crystal, case, theory, remark, molecular adsorption energy (negative if bound) [eV]
amorphous SiO2 with 4.1 OH per nm², "bis(ethylcyclopentadienyl)ruthenium adsorbed on a full inhibitor layer of benzotriazole (bound by benzotriazole + OH* → C6H4N3* + H2O; 2.1 per nm²), 1.45 nm² cell", HSE06-D3(BJ)//r²SCAN+rVV10, not checked against measurements; one patch of a glass that a learned potential made; the slab has a lower form, -1.11
"amorphous Si3N4, surface groups: 4.3 NH2/nm² + 4.3 NH/nm²", "bis(cyclopentadienyl)ruthenium adsorbed on a full inhibitor layer of acetic acid (bound by AcOH + NH2* → C2H3O2* + NH3; 4.3 per nm²), 1.16 nm² of surface per supercell", ωB97M-V//r²SCAN+rVV10, not checked against measurements; one patch of a glass that a learned potential made; the slab has a lower form, -0.87
bare Ru(0001) surface, "tetrakis(dimethylamido)hafnium adsorbed on a full inhibitor layer of CF3COOH (bound by CF3COOH → C2O2F3* + ½ H2; 6.3 per nm²), less one molecule per cell,, 1.57 nm² of surface per supercell", rev-vdW-DF2//r²SCAN+rVV10, "not checked against measurements; the adsorbed precursor is ionized, so this holds only at about one per cell", -0.76